Calculated properties

Ag4CoFePd6 in I4/mmm by PBEsol (remark: not the ground state) -> energy of mixing from Pd3FeAg2 and Pd3CoAg2 in the P4/mmm structure -6.036 meV/atom, Poisson's ratio (Hill average) 0.348, longitudinal speed of sound in a polycrystal 4.654 km/s, transverse speed of sound in a polycrystal 2.249 km/s, elastic Debye temperature 307.4 K